ωB97M-V/SMD//B3LYP-D4 predicts that H₃PO₄ attack on a Sn(OH)₃-OSn(OH)₃ cluster representing SnO₂ with Sn–O bond rupture in aqueous medium (1 M etchant, 3 more waters treated explicitly, bond from the metal to the incoming group forms first) (remark: this method missed its lab check; the vibrations don't confirm a saddle; includes the metal's uptake of water; the metal may hold too few waters; forms with a further bridge, which can be much lower, were left out) has a ΔE_elec of TS1 (Sn–O formation, H transfer) vs. separated reactants of -151.6 kJ/mol.